{"formula": "Bi2MgS4", "sg": "Fd-3m", "xc": "r2SCAN+rVV10", "distance to the next valence band [eV]": 0.00}
{"formula": "Li2HoSbS4", "sg": "P2/m", "xc": "r2SCAN", "distance to the next valence band [eV]": 1.53}
{"formula": "SrPb3Br8", "sg": "R-3m", "xc": "r2SCAN+rVV10", "distance to the next valence band [eV]": 0.09}
{"formula": "triclinic C16H19N2Sb", "sg": "P-1, triclinic", "xc": "r2SCAN+rVV10", "distance to the next valence band [eV]": 0.00}
{"formula": "tetragonal BaSnTe2", "sg": "P4/mmm, tetragonal", "xc": "r2SCAN+rVV10", "distance to the next valence band [eV]": 0.88}
{"formula": "MgTeO3", "sg": "Pnma", "xc": "r2SCAN", "distance to the next valence band [eV]": 0.00}
{"formula": "Al11O15N", "sg": "P1", "xc": "r2SCAN", "distance to the next valence band [eV]": 0.07}
{"formula": "tetragonal HgBr", "sg": "I4/mmm, tetragonal", "xc": "r2SCAN+rVV10", "distance to the next valence band [eV]": 0.50}
{"formula": "monoclinic Li2Cr2O7·2H2O", "sg": "C2/c, monoclinic", "xc": "r2SCAN", "distance to the next valence band [eV]": 0.00}
{"formula": "monoclinic C10H16Ga2", "sg": "P21/c, monoclinic", "xc": "r2SCAN+rVV10", "distance to the next valence band [eV]": 0.00}
{"formula": "monoclinic Rb5GaBr6", "sg": "C2/m, monoclinic", "xc": "r2SCAN+rVV10", "distance to the next valence band [eV]": 0.88}
{"formula": "rhombohedral Rb8IBr4Cl3", "sg": "R-3m, rhombohedral", "xc": "r2SCAN+rVV10", "distance to the next valence band [eV]": 0.04}